With BEEF-vdW, we obtain for NiPd2CoFe3Mn [C2/m, #12] (remark: doubtful: it includes the strain energy of another functional's geometry) a ΔE_mix vs. I4/mmm Fe4CoPd2Ni and I4/mmm Mn4CoPd2Ni of 42.28 meV per atom.
Calculations on Mn2Fe2CoPd2Ni [Fmmm] with DFT (PBEsol) (remark: doubtful: the cell and its end members may not have kept one structure) yield a ΔE_mix vs. I4/mmm Fe4CoPd2Ni and I4/mmm Mn4CoPd2Ni of 52.41 meV per atom.